First-principles data

## tetragonal Ta4N5 in I4/m, Zr_i diffusion
PBEsol on r2SCAN geometries results
remark: not checked against measurements
migration energy for three-dimensional diffusion: 5.80 eV
dissolution energy of Zr at the rate-limiting saddle point (reference: bulk zirconium): 4.80 eV

## trigonal Ta2N in P-31m, Mo_i diffusion
PBEsol on r2SCAN geometries results
remark: not checked against measurements
in-plane migration barrier, (001) plane: 1.89 eV
migration energy for three-dimensional diffusion: 2.09 eV

## orthorhombic TiSi2 in Cmcm, Fe diffusing by the vacancy mechanism, on Ti's site, paired with a vacancy of Ti, axes a < c < b
optB86b-vdW on r2SCAN geometries results
remark: not checked against measurements; an upper bound; activation energies built on it missed their lab check
migration energy along [100]: 3.77 eV
upper bound on E_m for in-plane migration in (010): 4.18 eV
E_saddle,max (solute hops) − E_min (solute–vacancy pair): 2.76 eV

## diffusion of the interstitial O along the coincidence interface of RuAl(110) with N-terminated TiN(111), matched at 13:21 surface cells, rotated by 11.3°, TiN strained by 1.7% and -1.2%
DFT-PBEsol results
remark: the same calculation in r2SCAN missed its lab check; an idealized interface; metastable, as the host can rebuild around the defect
migration barrier along [001]: 1.41 eV
migration barrier along [1-10]: 1.41 eV
migration barrier along the easiest direction, referenced to bulk: 0.03 eV
migration barrier in the easiest direction minus the bulk's, plus the segregation energy: -0.52 eV

## cubic WN in Pm-3m, Sb_i diffusion
DFT (r2SCAN) results
remark: not checked against measurements
migration energy for three-dimensional diffusion: 4.56 eV
dissolution energy of Sb at the rate-limiting saddle point (reference: bulk antimony): 10.38 eV
energy of the true interstitial relative to the lowest-energy configuration, in which it occupies a host site: 0.38 eV
migration barrier for purely interstitial diffusion, without occupying a host lattice site: 4.18 eV

## hexagonal AlTa2C in P6_3/mmc, Na diffusing by the vacancy mechanism, on Al's site, paired with a vacancy of Al
PBEsol on r2SCAN geometries results
remark: not checked against measurements; activation energies built on it missed their lab check
in-plane migration barrier, (001) plane: 0.84 eV
E_saddle,max (solute hops) − E_min (solute–vacancy pair): 0.70 eV

## tetragonal Al3Ti in I4/mmm, Mn diffusing by the vacancy mechanism, starting from Mn on Al's site and a vacancy of Al, whose lowest pair has Mn moved to Ti's site
PBEsol on r2SCAN geometries results
remark: not checked against measurements; a lower, disordered structure isn't counted; an upper bound; activation energies built on it missed their lab check
in-plane migration barrier, (001) plane: 0.97 eV
upper bound on the 3D migration barrier: 1.46 eV
E_saddle,max (solute hops) − E_min (solute–vacancy pair): 0.88 eV

## hexagonal TaB2 in P6/mmm, Au diffusing by the vacancy mechanism, on Ta's site, paired with a vacancy of Ta
RPBE on r2SCAN geometries results
remark: not checked against measurements; activation energies built on it missed their lab check
in-plane migration barrier, (001) plane: 5.50 eV
upper bound on the 3D migration barrier: 7.52 eV
E_saddle,max (solute hops) − E_min (solute–vacancy pair): 5.50 eV

## cubic Au in Fm-3m, Rh diffusing by the vacancy mechanism, on Au's site, paired with a vacancy of Au
RPBE on r2SCAN geometries results
remark: not checked against measurements
migration energy for three-dimensional diffusion: 1.29 eV
E_saddle,max (solute hops) − E_min (solute–vacancy pair): 1.29 eV
solute–vacancy binding energy (positive = attractive): 0.00 eV

## diffusion of the pair of substitutional Si and a vacancy on Ta sites along the (0001) twin boundary in WC-type TaN
DFT (r2SCAN) results
remark: not checked against measurements
migration barrier along [11-20]: 3.80 eV
migration barrier along [-1100]: 3.80 eV

## hexagonal MoC in P-6m2, Fe_i diffusion
PBEsol on r2SCAN geometries results
remark: not checked against measurements
in-plane migration barrier, (001) plane: 1.43 eV
upper bound on the 3D migration barrier: 3.88 eV
dissolution energy of Fe at the rate-limiting saddle point (reference: bulk iron): 6.89 eV

## cubic AlNi in Pm-3m, Zr diffusing by the vacancy mechanism, starting from Zr on Ni's site and a vacancy of Ni, whose lowest pair has Zr moved to Al's site
optB86b-vdW on r2SCAN geometries results
remark: not checked against measurements; an upper bound; activation energies built on it missed their lab check
migration energy for three-dimensional diffusion: 2.43 eV
E_saddle,max (solute hops) − E_min (solute–vacancy pair): 0.91 eV

## tetragonal Ti2CN in I4_1/amd, diffusion of the Re_Ti-Vac_Ti complex, an ordered alloy
optB86b-vdW on r2SCAN geometries results
remark: not checked against measurements; activation energies built on it missed their lab check
migration energy along [100]: 4.47 eV
upper bound on the 3D migration barrier: 4.92 eV
E_saddle,max (solute hops) − E_min (solute–vacancy pair): 4.35 eV

## diffusion of the pair of substitutional S and a vacancy on Si sites along the coincidence interface of tetragonal WSi2(110) with Ta-terminated WC-type TaN(0001), matched at 4:9 surface cells, rotated by 0.2°, TaN strained by 3.1% and 2.3%
DFT (r2SCAN) results
remark: this method missed its lab check; an idealized interface
migration barrier along [-111]: 2.73 eV
migration barrier in the plane, perpendicular to [-111]: 2.73 eV
migration barrier along the easiest direction, referenced to bulk: 1.46 eV
migration barrier in the easiest direction minus the bulk's, plus the segregation energy: -0.64 eV

## Ru2Al3 in I4/mmm, K migration by the vacancy mechanism, on Al's site, paired with a vacancy of Al
PBEsol on r2SCAN geometries results
remark: not checked against measurements; an upper bound; activation energies built on it missed their lab check
in-plane migration barrier, (001) plane: 1.95 eV
upper bound on the 3D migration barrier: 3.88 eV

## cubic Ta in Im-3m, Ir diffusing by the vacancy mechanism, on Ta's site, paired with a vacancy of Ta
PBEsol on r2SCAN geometries results
remark: not checked against measurements
migration energy for three-dimensional diffusion: 2.07 eV
E_saddle,max (solute hops) − E_min (solute–vacancy pair): 2.07 eV
solute–vacancy binding energy (positive = attractive): 0.32 eV